Q: What does DFT (r2SCAN) give for Co2P2Th (P4/nmm)?
A: The centre of gravity of the occupied P 3p states with respect to the Fermi energy is -4.53 eV.

Task: estimate the DFT (r2SCAN) result for TiIrGe (P-62c).
Answer: DOS at the Fermi level (SOC included) 0.35 per eV per atom

Task: estimate the DFT (r2SCAN) result for Dy3PbC (Pm-3m).
Answer: interband part of Im ε(ω) at a photon energy of 0.5 eV 0.73, interband part of Im ε(ω) at a photon energy of 0.75 eV 3.5, interband part of Im ε(ω) at a photon energy of 1 eV 12, interband part of Im ε(ω) at a photon energy of 1.25 eV 14, interband part of Im ε(ω) at a photon energy of 1.5 eV 20 and interband part of Im ε(ω) at a photon energy of 2 eV 19

Q: What does DFT (r2SCAN) give for GaRuY (Pnma)?
A: The abs. cross section per particle volume (small sphere in water, 400–700 nm) is 16 μm²/μm³ and the abs. cross section per particle volume (small sphere in water, 700–1350 nm) is 5.0 μm²/μm³.

Task: estimate the DFT (r2SCAN) result for ScTa5C4 (C2/m).
Answer: calculated E_gap with SO coupling 0.00 eV

Q: What does DFT (r2SCAN) give for BaMgSr4 (P4/mmm)?
A: The unscreened Drude plasma energy is 2.70 eV, the smallest principal Drude plasma energy ħω_p is 1.67 eV, the ħω of the lowest plasmon is 5.53 eV, the plasmonic quality factor −ε_1/ε_2 at 633 nm is 0.97, the solar energy absorption of an opaque layer is 40 % and the VLT (10 nm film) is 56 %.

Q: What does DFT (r2SCAN) give for Be3Rb2S4 (Ibam)?
A: The hole effective mass along the a axis is 1.2 m_0, the hole mass along the b-axis is 1.7 m_0 and the c-axis hole effective mass is 7.7 m_0.

Task: estimate the r2SCAN+rVV10 result for MnPdTe2 (R3m).
Answer: average Bader volume of Mn 13.5 Å³, average Bader volume of Pd 21.2 Å³ and average Bader volume of Te 33.9 Å³

Q: What does DFT (r2SCAN) give for CrNiV6 (Cmmm)?
A: The Fermi-level DOS projected onto V 3d orbitals (per eV per V atom) is 0.81, the Fermi-level DOS projected onto Cr 3d orbitals (per eV per Cr atom) is 0.62 and the Fermi-level DOS projected onto Ni 3d orbitals (per eV per Ni atom) is 0.71.

Q: What does DFT (r2SCAN) give for Ca3MgO4 (Cmmm)?
A: The average electron effective mass is 0.67 m_0.

Q: What does DFT (r2SCAN) give for F6PdSi (R-3)?
A: The bulk modulus divided by modulus of rigidity is 1.29, the longitudinal sound velocity v_L is 4.29 km/s, the speed of sound (transverse waves) is 2.65 km/s, the average sound speed v_avg is 2.92 km/s, the θ_Debye is 384 K and the minimal lattice thermal conductivity (k_min) is 1.0 W/(m·K).

Task: estimate the DFT (r2SCAN) result for Al2As2Sr (P2/m).
Answer: C11 100 GPa, C12 45.2 GPa, C13 24.8 GPa, C22 123 GPa, C23 13.6 GPa and C33 129 GPa

Q: What does DFT (r2SCAN) give for MnNi4Zn3 (R-3m)?
A: The interband part of Im ε(ω) at a photon energy of 3 eV is 11 and the interband part of Im ε(ω) at a photon energy of 5 eV is 6.8.

Q: What does DFT (r2SCAN) give for AsGa3Ni12 (P4/mmm)?
A: The As 4s electron count per atom (filled states) is 1.7, the centre of gravity of the occupied As 4s states with respect to the Fermi energy is -12.58 eV, the As 4p electron count per atom (filled states) is 3.7 and the centre of gravity of the occupied As 4p states with respect to the Fermi energy is -5.79 eV.

Q: What does r2SCAN+U shifted to the HSE06 gap give for F24Fe3Pb8 (P-1)?
A: The calculated excess of the optical onset over the energy gap is 1.75 eV, the photon energy hν at the 10 per micron onset of direct absorption is 6.16 eV, the α_dir(589 nm) is 0.00 per μm and the ideal solar cell efficiency for a 0.5 μm thick absorber with direct absorption only is 0.5 %.

Task: estimate the r2SCAN+SOC result for Co2Sn3Te3 (R-3).
Answer: energy separation of the spin-split valence bands 0.00 meV, valence-band spin-splitting coefficient α 0.00 eV Å, conduction-band spin splitting 0.00 meV and conduction band spin splitting parameter α_c 0.00 eV Å

Task: estimate the DFT (r2SCAN) result for MgSnSr (P4/nmm).
Answer: C11 83.1 GPa, C12 11.8 GPa, C13 23.8 GPa, C33 63.5 GPa, C44 28.3 GPa and C66 30.4 GPa

Task: estimate the DFT (r2SCAN) result for AcAg4Cd2 (I4/mmm).
Answer: λ at the reflectance dip 500 nm and dip reflectivity R_dip 52 %

Task: estimate the DFT (r2SCAN) result for K2Pt(CO3)2 (C2/m).
Answer: hole mass along the b-axis 1.1 m_0

Q: What does DFT (r2SCAN) give for skutterudite CaFe4P12?
A: The interband part of Im ε(ω) at a photon energy of 3 eV is 17 and the interband part of Im ε(ω) at a photon energy of 5 eV is 19.

Task: estimate the r2SCAN+rVV10 result for CaSn4Se5 (Immm).
Answer: G-modulus 30.9 GPa, Young modulus 77.6 GPa, Poisson ratio (ν) 0.26, mass density 5.63 g/cc, bulk modulus B 53.1 GPa and universal anisotropy index A^U 2.1

Task: estimate the r2SCAN shifted to the HSE06 gap result for BaCa2MoO6 (R-3).
Answer: n_⊥c (λ = 589 nm) 2.07 and refractive index n_c at 589 nm 2.02

Q: What does r2SCAN+U give for Al6B2FeMgO18Si2 (Pmc21)?
A: The mean Bader effective charge Q_B of Mg is 1.77 e, the mean Bader effective charge Q_B of Fe is 1.49 e, the mean Bader effective charge Q_B of Al is 2.59 e, the mean Bader effective charge Q_B of Si is 3.33 e, the mean Bader effective charge Q_B of B is 2.43 e and the mean Bader effective charge Q_B of O is -1.69 e.

Task: estimate the DFT (r2SCAN) result for Au2Ba8PdPt (P2/m).
Answer: C44 10.5 GPa, C55 11.7 GPa, C66 9.5 GPa, C15 0.1 GPa, C25 0.8 GPa and C35 0.4 GPa

Q: What does r2SCAN+rVV10 shifted to the HSE06 gap give for C30H20Co2N6O8 (P-1)?
A: The refractive index (589 nm, 40° from c) is 1.59, the n (λ = 589 nm, E at 16° to a) is 1.92 and the refractive index (589 nm, 51° from c) is 2.09.

Task: estimate the DFT (r2SCAN) result for ordered Mg0.6Zn0.4 (P42/mnm).
Answer: average Bader volume of Mg 8.6 Å³ and average Bader volume of Zn 33.8 Å³

Q: What does r2SCAN+rVV10 give for Cl6K3Rh (P21/c)?
A: The G-modulus is 11.7 GPa, the Young modulus is 30.2 GPa, the Poisson ratio (ν) is 0.29, the mass density is 2.81 g/cc, the bulk modulus B is 24.1 GPa and the universal anisotropy index A^U is 0.18.

Task: estimate the DFT (r2SCAN) result for ordered Hf0.875Ti0.125O2 (P-1).
Answer: electron effective mass at 25° from the b axis 41 m_0

Task: estimate the DFT (r2SCAN) result for Y2RuGeSi (C2/m).
Answer: magnetization 0.023 T and degree of spin polarisation at the Fermi energy 39 %

Q: What does DFT (r2SCAN) give for Al2Au8Zn (C2/m)?
A: The abs. cross section per particle volume (small sphere in water, 400–700 nm) is 14 μm²/μm³ and the abs. cross section per particle volume (small sphere in water, 700–1350 nm) is 2.9 μm²/μm³.

Q: What does DFT (r2SCAN) give for AgIn2GaSn (P4/nmm)?
A: The abs. cross section per particle volume (small sphere in water, 400–700 nm) is 5.2 μm²/μm³ and the abs. cross section per particle volume (small sphere in water, 700–1350 nm) is 1.3 μm²/μm³.

Task: estimate the r2SCAN+rVV10 result for AcRb4Te8U3 (R-3m).
Answer: formation energy per atom -1.37 eV/atom